Compound & Symmetry & Method & Result \\
\hline
Ir$_2$Rh$_6$Cr & C2/m & r2SCAN & principal EFG component V$_{zz}$ at the Ir site 4.13 ×10²¹ V/m²; EFG asymmetry parameter η at the Ir site 0.02 \\
AuLaOTe & Cmme & r2SCAN & principal EFG component V$_{zz}$ at the Au site -28.0 ×10²¹ V/m²; EFG asymmetry parameter η at the Au site 0.37 \\
InHg$_3$AsSCl$_4$ & P6$_3$mc & r2SCAN+rVV10 & principal EFG component V$_{zz}$ at the Hg site -68.4 ×10²¹ V/m²; EFG asymmetry parameter η at the Hg site 0.09; unsigned quadrupole coupling constant (QCC) of Hg 640 MHz; max. NQR freq. (Hg) 321 MHz \\
AuRb$_3$Te$_2$ & R-3c & r2SCAN+rVV10 & principal EFG component V$_{zz}$ at the Au site -50.7 ×10²¹ V/m²; EFG asymmetry parameter η at the Au site 0.00 \\
In$_3$Ir$_2$Y$_3$ & P-62m & r2SCAN & principal EFG component V$_{zz}$ at the Ir site 29.0 ×10²¹ V/m²; EFG asymmetry parameter η at the Ir site 0.00; unsigned quadrupole coupling constant (QCC) of Ir 572 MHz; max. NQR freq. (Ir) 286 MHz \\
HgMnO3 & P-1 & r2SCAN+U & principal EFG component V$_{zz}$ at the Hg site -17.4 ×10²¹ V/m²; EFG asymmetry parameter η at the Hg site 0.13; unsigned quadrupole coupling constant (QCC) of Hg 163 MHz; max. NQR freq. (Hg) 81.6 MHz \\
PtErGe$_2$ & Immm & r2SCAN & principal EFG component V$_{zz}$ at the Pt site 5.77 ×10²¹ V/m²; EFG asymmetry parameter η at the Pt site 0.79 \\
AlIr$_2$TiY & I-4m2 & r2SCAN & principal EFG component V$_{zz}$ at the Ir site -30.5 ×10²¹ V/m²; EFG asymmetry parameter η at the Ir site 0.63; unsigned quadrupole coupling constant (QCC) of Ir 602 MHz; max. NQR freq. (Ir) 320 MHz \\
BaPt2Au & R-3m & r2SCAN & principal EFG component V$_{zz}$ at the Au site 38.6 ×10²¹ V/m²; EFG asymmetry parameter η at the Au site 0.00; unsigned quadrupole coupling constant (QCC) of Au 510 MHz; max. NQR freq. (Au) 255 MHz \\
AlPtCa$_2$ & R3m & r2SCAN+rVV10 & principal EFG component V$_{zz}$ at the Pt site 16.2 ×10²¹ V/m²; EFG asymmetry parameter η at the Pt site 0.00 \\
IrMgLaO$_6$ & P312 & r2SCAN & principal EFG component V$_{zz}$ at the Ir site 3.67 ×10²¹ V/m²; EFG asymmetry parameter η at the Ir site 0.00; unsigned quadrupole coupling constant (QCC) of Ir 72.4 MHz; max. NQR freq. (Ir) 36.2 MHz \\
Pt$_2$RhNi$_3$ & P4/mmm & r2SCAN & principal EFG component V$_{zz}$ at the Pt site 7.41 ×10²¹ V/m²; EFG asymmetry parameter η at the Pt site 0.00 \\
RhAu2In2Bi2 & C2/m & r2SCAN & principal EFG component V$_{zz}$ at the Au site -22.2 ×10²¹ V/m²; EFG asymmetry parameter η at the Au site 0.43; unsigned quadrupole coupling constant (QCC) of Au 293 MHz; max. NQR freq. (Au) 151 MHz \\
In$_5$PtPdSr & Imm2 & r2SCAN & principal EFG component V$_{zz}$ at the Pt site 4.82 ×10²¹ V/m²; EFG asymmetry parameter η at the Pt site 0.32 \\
Mg2Hg2RuO6 & C2/m & r2SCAN & principal EFG component V$_{zz}$ at the Hg site -68.9 ×10²¹ V/m²; EFG asymmetry parameter η at the Hg site 0.09 \\
Hg$_2$Rb$_5$F$_{12}$ & C2/m & r2SCAN & principal EFG component V$_{zz}$ at the Hg site 13.3 ×10²¹ V/m²; EFG asymmetry parameter η at the Hg site 0.23; unsigned quadrupole coupling constant (QCC) of Hg 124 MHz; max. NQR freq. (Hg) 62.6 MHz \\
Al$_3$PtMg$_2$CaGe$_2$ & Amm2 & r2SCAN & principal EFG component V$_{zz}$ at the Pt site 5.97 ×10²¹ V/m²; EFG asymmetry parameter η at the Pt site 0.17 \\
PtAcH$_2$ & R-3m & r2SCAN & principal EFG component V$_{zz}$ at the Pt site -63.8 ×10²¹ V/m²; EFG asymmetry parameter η at the Pt site 0.00 \\
Au$_2$Ba$_5$O$_2$ & C2/m & r2SCAN+rVV10 & principal EFG component V$_{zz}$ at the Au site 13.2 ×10²¹ V/m²; EFG asymmetry parameter η at the Au site 0.77; unsigned quadrupole coupling constant (QCC) of Au 175 MHz; max. NQR freq. (Au) 95.6 MHz \\
AuCuSe$_2$S$_2$ & P2$_1$/m & r2SCAN & principal EFG component V$_{zz}$ at the Au site 25.0 ×10²¹ V/m²; EFG asymmetry parameter η at the Au site 0.24 \\
Cu$_3$IrNi$_4$ & P2/c & r2SCAN & principal EFG component V$_{zz}$ at the Ir site -0.52 ×10²¹ V/m²; EFG asymmetry parameter η at the Ir site 0.71; unsigned quadrupole coupling constant (QCC) of Ir 10.3 MHz; max. NQR freq. (Ir) 5.57 MHz \\
IrRhLa$_4$Te$_2$ & P2/m & r2SCAN+rVV10 & principal EFG component V$_{zz}$ at the Ir site -10.2 ×10²¹ V/m²; EFG asymmetry parameter η at the Ir site 0.30; unsigned quadrupole coupling constant (QCC) of Ir 200 MHz; max. NQR freq. (Ir) 102 MHz \\
PtRhYLa & Amm2 & r2SCAN & principal EFG component V$_{zz}$ at the Pt site 22.4 ×10²¹ V/m²; EFG asymmetry parameter η at the Pt site 0.55 \\
C$_6$H$_4$HgN$_4$S$_2$ & C2/c & r2SCAN+rVV10 & principal EFG component V$_{zz}$ at the Hg site -25.3 ×10²¹ V/m²; EFG asymmetry parameter η at the Hg site 0.40; unsigned quadrupole coupling constant (QCC) of Hg 237 MHz; max. NQR freq. (Hg) 122 MHz \\